{"formula": "CoAl", "sg": "Pm-3m", "case": "free-standing 2.99 nm thick (110) film, 15 atomic layers", "xc": "GGA-PBEsol", "g(EF), electronic density of states per atom at the Fermi level [states/(eV atom)]": 0.374}
{"formula": "CuAl2", "sg": "I4/mcm", "case": "randomly placed Al atoms on Cu sites, 11.9 per 100 lattice sites, or 36% of the Cu sites", "xc": "GGA-PBEsol", "g(EF), electronic density of states per atom at the Fermi level [states/(eV atom)]": 0.29}
{"formula": "RhAl", "sg": "Pm-3m", "case": "randomly placed Cl atoms on Rh sites, 2.8 per 100 lattice sites, or 6% of the Rh sites", "xc": "GGA-PBEsol", "remark": "many defects may have changed form on relaxing", "g(EF), electronic density of states per atom at the Fermi level [states/(eV atom)]": 0.24}
{"formula": "cubic Ta (tantalum)", "sg": "#229", "case": "randomly distributed O interstitials, defect-to-lattice-site ratio 12.0:100", "xc": "LDA on PBEsol geometries", "g(EF), electronic density of states per atom at the Fermi level [states/(eV atom)]": 0.82}
{"formula": "Mo₃₅Al₆₅ in the amorphous state", "case": "melted and then quenched", "xc": "GGA-PBEsol", "remark": "a learned potential made the glass", "electronic DOS N(εF) per atom [states/(eV atom)]": 0.49}
{"formula": "cubic RuAl (ruthenium aluminide)", "sg": "#221", "case": "freestanding NW (wire axis ∥ [100], D = 1.17 nm), 24-atom Al₁₂Ru₁₂ repeat unit", "xc": "PBEsol + non-self-consistent spin-orbit coupling on rescaled r2SCAN geometries", "remark": "functionals differ widely on its moments", "g(EF), electronic density of states per atom at the Fermi level [states/(eV atom)]": 1.11}
{"formula": "NiAl", "sg": "Pm-3m", "case": "randomly placed interstitial H atoms, 6.1 per 100 lattice sites", "xc": "LDA on PBEsol geometries", "g(EF), electronic density of states per atom at the Fermi level [states/(eV atom)]": 0.34}
{"formula": "hexagonal Os (osmium)", "sg": "#194", "case": "free-standing (112̄0) slab, 1.1 nm thick,, number of atomic layers N = 8", "xc": "PBEsol on rescaled r2SCAN geometries", "remark": "the relaxation wasn't fully converged; functionals differ widely on its moments", "g(EF), electronic density of states per atom at the Fermi level [states/(eV atom)]": 1.10}
{"formula": "cubic TaC (tantalum carbide)", "sg": "#225", "case": "oxygen atoms randomly occupying carbon lattice sites, 6% of C sites, equivalent to 2.9 per 100 total lattice sites", "xc": "GGA-PBEsol", "g(EF), electronic density of states per atom at the Fermi level [states/(eV atom)]": 0.31}
{"formula": "cubic CoSi₂ (cobalt disilicide)", "sg": "#225", "case": "free-standing (111) slab, 3.07 nm thick,, 30 atomic layers, Si termination top and bottom, bulk-truncated d12(Si–Co) = 0.77 Å, ordered N adatoms (8.2 nm⁻²) on the top face only", "xc": "r²SCAN", "remark": "the adsorbed layer is unstable against desorbing as molecules", "DOS at EF per conductor atom [states/(eV atom)]": 0.368}
{"formula": "Ag", "sg": "Fm-3m", "case": "free-standing 0.87 nm diameter [100] nanowire, 14 atoms per repeat", "xc": "r²SCAN", "g(EF), electronic density of states per atom at the Fermi level [states/(eV atom)]": 0.448}
{"formula": "TaN", "sg": "P-6m2", "case": "free-standing 0.44 nm diameter [0001] nanowire, 4 atoms per repeat, as Ta2N2", "xc": "RPBE on rescaled r2SCAN geometries", "g(EF), electronic density of states per atom at the Fermi level [states/(eV atom)]": 0.480}
{"formula": "hexagonal MoP (molybdenum phosphide)", "sg": "#187", "case": "freestanding NW (wire axis ∥ [0001], D = 1.18 nm), 24-atom Mo₁₂P₁₂ repeat unit", "xc": "RPBE on rescaled r2SCAN geometries", "g(EF), electronic density of states per atom at the Fermi level [states/(eV atom)]": 0.815}
{"formula": "MoSi2", "sg": "I4/mmm", "case": "free-standing 1.02 nm diameter [001] nanowire, 48 atoms per repeat, as Mo16Si32", "xc": "PBEsol on rescaled r2SCAN geometries", "g(EF), electronic density of states per atom at the Fermi level [states/(eV atom)]": 0.376}
{"formula": "Cu₆₅P₃₅ in the amorphous state", "case": "melted and then quenched", "xc": "GGA-PBEsol", "remark": "a learned potential made the glass", "electronic DOS N(εF) per atom [states/(eV atom)]": 0.32}
{"formula": "cubic Cu (copper)", "sg": "#225", "case": "freestanding NW (wire axis ∥ [110], D = 1.15 nm), 23-atom repeat unit", "xc": "PBEsol on rescaled r2SCAN geometries", "g(EF), electronic density of states per atom at the Fermi level [states/(eV atom)]": 0.288}
{"formula": "Al₂Ca in the amorphous state", "case": "melted and then quenched", "xc": "GGA-PBEsol", "remark": "a learned potential made the glass", "electronic DOS N(εF) per atom [states/(eV atom)]": 0.48, "energy above the Fd-3m crystal [eV/atom]": 0.204}
{"formula": "amorphous VSi2", "case": "melt-quenched", "xc": "LDA on PBEsol geometries", "remark": "not fully relaxed; a learned potential made the glass", "electronic DOS N(εF) per atom [states/(eV atom)]": 0.60, "energy above the P6222 crystal [eV/atom]": 0.381}
{"formula": "cubic Al₃Sc (scandium trialuminide)", "sg": "#221", "case": "free-standing (111) slab, 0.24 nm thick,, 1-atom-thick layer", "xc": "r²SCAN", "g(EF), electronic density of states per atom at the Fermi level [states/(eV atom)]": 0.867}
{"formula": "cubic Al (aluminum)", "sg": "#225", "case": "free-standing (111) slab, 1.15 nm thick,, number of atomic layers N = 5", "xc": "r²SCAN", "g(EF), electronic density of states per atom at the Fermi level [states/(eV atom)]": 0.405}
{"formula": "WC", "sg": "P-6m2", "case": "free-standing 1.85 nm thick (0001) film, 13 atomic layers, both faces W-terminated", "xc": "RPBE on rescaled r2SCAN geometries", "g(EF), electronic density of states per atom at the Fermi level [states/(eV atom)]": 0.165}
{"formula": "HfAl", "sg": "Cmcm", "case": "randomly placed Hf vacancies, 6.2 per 100 lattice sites, or 12% of the Hf sites", "xc": "GGA-PBEsol", "g(EF), electronic density of states per atom at the Fermi level [states/(eV atom)]": 0.65}
{"formula": "Mo", "sg": "Im-3m", "case": "free-standing 2.37 nm thick (100) film, 15 atomic layers", "xc": "r²SCAN", "g(EF), electronic density of states per atom at the Fermi level [states/(eV atom)]": 0.621}
{"formula": "cubic PtAl", "sg": "#198", "case": "freestanding NW (wire axis ∥ [110], D = 0.8 nm), 24-atom Al₁₂Pt₁₂ repeat unit", "xc": "RPBE on rescaled r2SCAN geometries", "g(EF), electronic density of states per atom at the Fermi level [states/(eV atom)]": 0.496}